DFT results

According to HSE06, Ag5SiS4 (Pmmn, no. 59) has a computed energy band gap of 0.00 eV.

At the r2SCAN+U level, NiCoGeO4 (P4122, no. 91) shows a Co NQCC (absolute value) of 21.6 MHz, a highest nuclear quadrupole resonance frequency of cobalt of 4.47 MHz, a principal EFG component Vzz at the Ge site of 2.10 ×10²¹ V/m², a quadrupole asymmetry parameter for germanium of 0.75, a Ge NQCC (absolute value) of 9.97 MHz and a highest nuclear quadrupole resonance frequency of germanium of 1.59 MHz.

At the r2SCAN level, iridium hafnium silicide (Ir2HfSi) (Cmcm, no. 63) shows a wavelength at the reflectance minimum of 680 nm and a dip reflectance of 43 %.

According to r2SCAN, lanthanum iridium silicide (LaIr5Si2) (Immm, no. 71) has an unscreened Drude plasma energy of 4.46 eV, a minimum unscreened ħω_p over polarizations of 4.12 eV, a lowest plasmon excitation energy of 15.95 eV, a plasmonic FOM (−Re ε/Im ε) at 633 nm of 0.10, a solar absorptance of an opaque sample of 40 % and a visible light transmittance of a 10 nm film of 23 %.

According to r2SCAN, ZnMnGa4S8 (P-4) has an avg. Bader vol. (Zn) of 13.4 Å3, an avg. Bader vol. (Mn) of 13.9 Å3, an avg. Bader vol. (Ga) of 12.5 Å3 and an avg. Bader vol. (S) of 27.8 Å3.

According to r2SCAN, intermetallic Ti3MoIr2 (Cmmm, no. 65) has a L* of 83, a CIELAB a* (+ red, − green) of -2, a CIELAB b* of 5 and a chroma (C*ab) of 5.

According to r2SCAN, intermetallic Mg4Zn2Al (R-3m, no. 166) has a principal EFG component Vzz at the Al site of 0.06 ×10²¹ V/m², a quadrupole asymmetry parameter for aluminum of 0.00, an Al NQCC (absolute value) of 0.211 MHz and a highest nuclear quadrupole resonance frequency of aluminum of 0.063 MHz.

At the r2SCAN level, strontium palladium copper arsenide (Sr2PdCuAs4) (Amm2, no. 38) shows an elastic shear modulus of 28.2 GPa, an elastic modulus (E) of 74.9 GPa, a lateral contraction ratio ν of 0.33, a density of 6.19 g cm⁻³, a bulk modulus under hydrostatic loading of 72.3 GPa and a universal anisotropy factor AU of 0.45.

According to r2SCAN, NaLiSi2O5·2H2O (C2/c) has a bulk/shear modulus ratio of 1.35, a P-wave velocity VP of 6.83 km s⁻¹, a transverse speed of sound of 4.17 km s⁻¹, a mean sound velocity vm of 4.61 km s⁻¹, a θD of 639 K and an amorphous limit of the lattice thermal conductivity of 1.8 W/m-K.

At the r2SCAN level, intermetallic HfAl8 (I4/mmm, no. 139) shows an ε2^inter(0.5 eV) of 199, an ε2^inter(0.75 eV) of 132, an ε2^inter(1 eV) of 99, an ε2^inter(1.25 eV) of 70, an ε2^inter(1.5 eV) of 49 and an ε2^inter(2 eV) of 36.

According to r2SCAN, Au3GaBi2 (Imm2) has an elastic shear modulus of 15.1 GPa, an elastic modulus (E) of 42.7 GPa, a lateral contraction ratio ν of 0.41, a density of 13.4 g cm⁻³, a bulk modulus under hydrostatic loading of 81.6 GPa and a universal anisotropy factor AU of 1.8.

At the r2SCAN+rVV10 level, silver bromide (Ag5Br6) (C2/m, no. 12) shows a 4d-projected local density of states at the Fermi level per eV per silver atom of 0.31 and a 4p-projected local density of states at the Fermi level per eV per bromine atom of 0.41.

According to r2SCAN, LiCmCu2P2 (P-3m1, no. 164) has an absolute local spin moment on curium including SOC of 6.57 μ_B and a total spin mag. moment incl. SO coupling of 6.83 μB per formula unit.

At the r2SCAN level, intermetallic TiCoZn (Cmcm, no. 63) shows an elastic constant C44 of 77.9 GPa, an elastic constant C55 of 109 GPa and an elastic constant C66 of 61.6 GPa.

According to r2SCAN, RbAgPdF5 (Imma) has an average on-site plus induced spin moment μs per Ag of 1 μ_B.

According to r2SCAN+rVV10, cesium neptunium plutonium selenide (Cs2NpPuSe4) (P2/m, no. 10) has an atomic volume of 33.8 A^3/atom.